1. α-quartz silica [P3_221], defect pair of an oxygen monovacancy and substitutional zirconium on the silicon site (V_O–Zr_Si), net spin 0 μB at charge 0 and 1 μB at charge -1: HISS + one-dimensional multiphonon theory with HSE06 coupling (remark: from an extrapolated curve; such values missed their lab check badly, and real capture can be far faster) direct multiphonon electron capture cross-section at room temperature, charge state 0 4e-16 cm²
2. wurtzite zinc oxide, defect pair of a zinc monovacancy and substitutional silver on the zinc site (V_Zn–Ag_Zn), net spin 0 μB at charge -1 and 1 μB at charge -2: r2SCAN + one-dimensional multiphonon theory with HSE06 coupling (remark: such values missed their lab check badly, and real capture can be far faster) direct multiphonon electron capture cross-section at room temperature, charge state -1 2.1e-16 cm²
3. zinc-blende ZnS [F-43m], interstitial H, net spin 0 μB at charge +1 and 1 μB at charge 0: HSE06 + one-dimensional multiphonon theory (remark: a lower electronic state was found; one charge is never the lowest (negative U); one vibration describes it poorly; from an extrapolated curve; other routes probably dominate; such values missed their lab check badly, and real capture can be far faster) direct multiphonon electron capture cross-section at room temperature, charge state +1 3.3e-18 cm², direct multiphonon electron capture cross-section at 150 K, charge state +1 9.1e-21 cm², direct multiphonon electron capture cross-section at 450 K, charge state +1 2.3e-17 cm², direct multiphonon rate coefficient for electron capture at room temperature into the defect with initial charge q = +1 8.8e-11 cm³/s, Eσ for electron capture near 300 K, initial charge state q = +1 0.15 eV
4. InGaZnO4 (IGZO) [P2/m], defect pair of interstitial hydrogen and an indium monovacancy (H_i–V_In), with its cations ordered, on the In site with 6 O neighbours at a mean 2.19 Å, net spin 2 μB at charge +2 and 1 μB at charge +1: DD-r2SCAN + one-dimensional multiphonon theory with HSE06 coupling (remark: the same atoms are lower as another defect; one vibration describes it poorly; from an extrapolated curve; other routes probably dominate; such values missed their lab check badly, and real capture can be far faster) hole capture cross section by direct multiphonon emission at room temperature for the defect in charge state +1 3.5e-21 cm²
5. anatase titanium dioxide, substitutional iron on the titanium site (Fe_Ti), net spin 5 μB at charge -1 and 4 μB at charge -2: HSE06 + one-dimensional multiphonon theory (remark: such values missed their lab check badly, and real capture can be far faster) direct multiphonon electron capture cross-section at room temperature, charge state -1 2.2e-16 cm², direct multiphonon electron capture cross-section at 150 K, charge state -1 7.8e-17 cm², direct multiphonon electron capture cross-section at 450 K, charge state -1 5.5e-16 cm², direct multiphonon rate coefficient for electron capture at room temperature into the defect with initial charge q = -1 2.8e-09 cm³/s, Eσ for electron capture near 300 K, initial charge state q = -1 0.06 eV
6. m-hafnium oxide, defect pair of substitutional zirconium on the hafnium site and substitutional lanthanum on the hafnium site (Zr_Hf–La_Hf), net spin 1 μB at charge 0 and 0 μB at charge -1: HSE06 + one-dimensional multiphonon theory (remark: the host also self-traps holes; from an extrapolated curve; near or past the s-wave limit, so it only shows fast capture; such values missed their lab check badly, and real capture can be far faster) hole capture cross section by direct multiphonon emission at room temperature for the defect in charge state -1 5e-14 cm², hole capture cross section by direct multiphonon emission at 150 K for the defect in charge state -1 8.9e-14 cm², hole capture cross section by direct multiphonon emission at 450 K for the defect in charge state -1 3.5e-14 cm², nonradiative hole capture coefficient at room temperature, direct multiphonon emission, for a centre initially in charge state -1 3.3e-07 cm³/s, activation energy of the hole capture cross section near 300 K for charge state -1 -0.02 eV
7. HfZrO4 (HZO) [Pc], substitutional strontium on the hafnium site (Sr_Hf), net spin 1 μB at charge +1 and 0 μB at charge 0: DD-r2SCAN + one-dimensional multiphonon theory with HSE06 coupling (remark: the same atoms are lower as another defect; the host also self-traps holes; from an extrapolated curve; such values missed their lab check badly, and real capture can be far faster) hole capture cross section by direct multiphonon emission at room temperature for the defect in charge state 0 1.6e-14 cm²
8. alpha-alumina, substitutional carbon on the aluminum site (C_Al), net spin 0 μB at charge -1 and 1 μB at charge -2, in a metastable form at charge -1: r2SCAN + one-dimensional multiphonon theory with HSE06 coupling (remark: it has rearranged away from the named sites; one charge is never the lowest (negative U); one vibration describes it poorly; such values missed their lab check badly, and real capture can be far faster) direct multiphonon electron capture cross-section at room temperature, charge state -1 1.1e-17 cm²
9. beta-silicon nitride, defect pair of interstitial hydrogen and substitutional aluminum on the silicon site (H_i–Al_Si), net spin 0 μB at charge 0 and 1 μB at charge -1, in a metastable form at charge 0: r2SCAN + one-dimensional multiphonon theory with HSE06 coupling (remark: a lower electronic state was found; one charge is never the lowest (negative U); one vibration describes it poorly; from an extrapolated curve; such values missed their lab check badly, and real capture can be far faster) direct multiphonon electron capture cross-section at room temperature, charge state 0 4.4e-18 cm²
10. monoclinic zirconia, substitutional nickel on the zirconium site (Ni_Zr), net spin 1 μB at charge +1 and 2 μB at charge 0: DD-r2SCAN + one-dimensional multiphonon theory with HSE06 coupling (remark: the same atoms are lower as another defect; the carrier changes its orbital on the way; the host also self-traps holes; from an extrapolated curve; such values missed their lab check badly, and real capture can be far faster) hole capture cross section by direct multiphonon emission at room temperature for the defect in charge state 0 7.1e-16 cm²
11. beta-Ga2O3 [C2/m], S on O's site next to a vacancy of Ga, on the Ga site with 4 O neighbours at a mean 1.84 Å and the O site with 4 Ga neighbours at a mean 2.01 Å, net spin 1 μB at charge +2 and 0 μB at charge +1, in a metastable form at charge +2 and +1: DD-r2SCAN + one-dimensional multiphonon theory with HSE06 coupling (remark: it has rearranged away from the named sites; one charge is never the lowest (negative U); the same atoms are lower as another defect; the host also self-traps holes; from an extrapolated curve; the repulsion is overstated; such values missed their lab check badly, and real capture can be far faster) hole capture cross section by direct multiphonon emission at room temperature for the defect in charge state +1 7.1e-24 cm²
12. 4H-silicon carbide, defect pair of a silicon monovacancy and substitutional scandium on the silicon site (V_Si–Sc_Si), on the hexagonal site of Si and the quasi-cubic site of Si, net spin 2 μB at charge -1 and 3 μB at charge -2, in a metastable form at charge -1: r2SCAN + one-dimensional multiphonon theory with HSE06 coupling (remark: the same atoms are lower as another defect; may be a broken-symmetry spin state; the spin is unsure; the pair isn't bound at some charges; other routes probably dominate; such values missed their lab check badly, and real capture can be far faster) direct multiphonon electron capture cross-section at room temperature, charge state -1 6.7e-24 cm², hole capture cross section by direct multiphonon emission at room temperature for the defect in charge state -2 5.7e-20 cm²
13. wurtzite GaN [P63mc], Sn on Ga's site next to interstitial H, net spin 0 μB at charge +2 and 1 μB at charge +1, in a metastable form at charge +2: DD-r2SCAN + one-dimensional multiphonon theory with HSE06 coupling (remark: one charge is never the lowest (negative U); the pair isn't bound at some charges; one vibration describes it poorly; such values missed their lab check badly, and real capture can be far faster) hole capture cross section by direct multiphonon emission at room temperature for the defect in charge state +1 9.1e-24 cm²
14. cubic gallium phosphide, substitutional palladium on the gallium site (Pd_Ga), net spin 2 μB at charge +1 and 3 μB at charge 0: r2SCAN + one-dimensional multiphonon theory with HSE06 coupling (remark: the spin is unsure; from an extrapolated curve; such values missed their lab check badly, and real capture can be far faster) hole capture cross section by direct multiphonon emission at room temperature for the defect in charge state 0 3e-14 cm²
15. diamond cubic Si [Fd-3m], Sb on Si's site next to Te on Si's site, net spin 0 μB at charge +3 and 1 μB at charge +2: HISS + one-dimensional multiphonon theory with HSE06 coupling (remark: the pair isn't bound at some charges; depends on where the coupling is taken; such values missed their lab check badly, and real capture can be far faster) hole capture cross section by direct multiphonon emission at room temperature for the defect in charge state +2 8.7e-20 cm²
16. CaF2 (calcium fluoride) [Fm-3m], substitutional yttrium on the calcium site (Y_Ca), net spin 1 μB at charge 0 and 0 μB at charge -1, in a metastable form at charge 0: HISS + one-dimensional multiphonon theory with HSE06 coupling (remark: one charge is never the lowest (negative U); such values missed their lab check badly, and real capture can be far faster) direct multiphonon electron capture cross-section at room temperature, charge state 0 7.2e-14 cm²